First-principles data

Ag 4-mer on clean Si(100) reconstructed p(2×2) with buckled dimers (most stable configuration found, no reaction with the surface) was studied in DFT (PBEsol) (remark: the same calculation in r2SCAN+rVV10 missed its lab check), where its energy per atom relative to the bulk metal equals 0.22 eV, its binding energy per atom against free atoms (positive if bound) equals 2.87 eV and its energy to split into adsorbed clusters of 2 and 2 atoms equals 0.66 eV.